{"compound": "trigonal MnCaF6", "space_group": "P312", "method": "WC", "magnetization M [μ_B/atom]": 0.38}
{"compound": "tetragonal NiHfSiAs", "space_group": "P4/nmm", "method": "LDA", "magnetization M [μ_B/atom]": 0.00}
{"compound": "γ-dinickel orthosilicate", "system": "-1.5% axial strain in the [111] direction", "method": "r2SCAN", "magnetization M [μ_B/atom]": 0.57}
{"compound": "cubic SnFeCaSrO6", "space_group": "F-43m", "method": "LDA (VWN)", "magnetization M [μ_B/atom]": 0.33}
{"compound": "monoclinic PuNaKCl6", "space_group": "Cm", "system": "biaxial ε∥ = +1%, (001) plane", "method": "PBEsol", "magnetization M [μ_B/atom]": 0.44}
{"compound": "rhombohedral FeRbF6", "space_group": "R-3m", "system": "spiral magnetic structure, 120° turn angle", "method": "HSE06", "magnetization M [μ_B/atom]": 0.00}
{"compound": "monoclinic Ge2MnSe4", "space_group": "C2/m", "system": "spiral magnetic structure, 120° turn angle", "method": "optB86b-vdW", "magnetization M [μ_B/atom]": 0.00}
{"compound": "Mg3VO4", "space_group": "Cmmm", "method": "WC", "magnetization M [μ_B/atom]": 0.00}